Formula & Symmetry & System & Theory & Remark & Result \\
\hline
gaseous Ge(SMe)4 & - & name: tetrakis(methanethiolato)germane & ωB97M-V//ωB97X-D3(BJ) & - & change in cation energy upon geometry optimization from the neutral structure -0.61 eV \\
the gas-phase reaction MoCl5(OMe2) → MoCl5 + Me2O & - & - & CCSD(T)//PBE0-D3(BJ) & - & DH_298 (bond dissociation enthalpy) 66.8 kJ mol⁻¹ \\
4H-SiC & - & Co$_{i}$, 4H polytype, charge 0, spin 1/2, about Cs symmetry, nucleus: Si with 4 C at 1.87 to 1.99 Å and 1 Co at 2.22 Å, 2.22 Å from the atom with the most spin, mean of 2 alike & DFT-HSE06 & this charge is never the stable one; the isotropic part lacks core polarization & ²⁹Si Fermi contact term 4.63 MHz; ²⁹Si anisotropic hyperfine parameter b (with A∥ = a + 2b) -4.42 MHz \\
rhodium silicide (RhSi) & Pnma & diffusion of interstitial H & DFT-r2SCAN & not checked against measurements & diffusion barrier along [010] without ZPE correction 0.43 eV; energy barrier to diffusion along [010] with zero-point correction 0.43 eV \\